Simulation summary

PBEsol run on GaTlSeTe [Fmmm, no. 69], +1.6% uniaxial strain along [100], other dimensions held (remark: doubtful: the k-points may have missed a band edge, or a crossing of bands) finished: calculated band gap = 0.2 eV
SevenNet-0+D3(BJ) (machine-learned potential) run on AlInAsSb [Pmm2, no. 25], +1.5% biaxial strain in the (100) plane finished: volume = 29 Å³/atom